Calculated properties

Calculations on tetragonal Mn6SiSnC2 [P4/mmm, no. 123] (ε_biax = +1.2% in the (001) plane) with PET-OMat-S (machine-learned potential) yield a volume of 11.3 Å³ per atom.
With GGA-PBEsol, we obtain for orthorhombic Ba3HfZr2O9 [Amm2, no. 38] (keeping the Ba3HfTi2O9 lattice) (remark: doubtful) a hole mass (harmonic mean over directions) of 0.598 m_e.